1. BaAl₄ intermetallic (#139): r2SCAN density of states within about 0.4 eV of the Fermi energy 0.253 states/eV per atom
2. cubic Li₂S, (110) slab, d_slab = 4.0 Å: HSE06@PBE electron affinity (EA) 1.6 eV
3. Zn3Sb2P4 (P-43m): SevenNet-0 (machine-learned potential) E_f 0.1 eV per atom
4. Mg₂TiGeO₆ (#146), Al_Ti, 1-in-4 replacement: PBEsol a 5.003 angstrom, c 13.74 angstrom, average distance from the impurity site to the 6 nearest atoms 1.927 angstrom, relative change in volume per atom -0.723 %
5. Fe₃CoPdNi intermetallic (#38), (010) slab, d_slab = 7.4 Å: PBE work function Φ 4.6 eV
6. CoAl (C2/m), neutral Al-on-Co antisite, 36-atom cell, Al-rich: PBEsol E_f -0.3 eV
7. BiSbTe₃ (#11): PET-MAD-S 1.6+D3(BJ) (machine-learned potential) E_f -0.2 eV per atom
8. ordered Mg₀.₂₅Cd₀.₅Hg₀.₂₅Se (#8), (010) slab, d_slab = 8.6 Å: PBEsol computed energy gap 1.4 eV